Calculations on the reaction Ir(C2H4)2(Cp)* → Ir(C2H4)(Cp)* + C2H4* on Ir(211) precovered with 7.7 O per nm² (1.82 nm² cell) with harmonic transition-state theory on RPBE//rev-vdW-DF2 (remark: may be too fast, as any rise to the separated fragments isn't counted) yield a log10 of the forward rate coefficient in s⁻¹ at 200 °C of 5.1, a log10 of the forward rate coefficient in s⁻¹ at 300 °C of 6.6, a log10 of the forward rate coefficient in s⁻¹ at 400 °C of 7.6 and a decadic logarithm of the reactive sticking coefficient at 300 °C in the absence of blocking by the layer of -10.4.